According to HSE06-D3//r2SCAN+rVV10, Hf(NEtMe)4 adsorbed on α-cristobalite SiO2(101) with 4.9 F per nm² (molecular adsorbate, areal density 0.61 nm⁻²) (remark: not checked against measurements) has an E_slab+ads − E_slab − E_ads,free of -0.83 eV.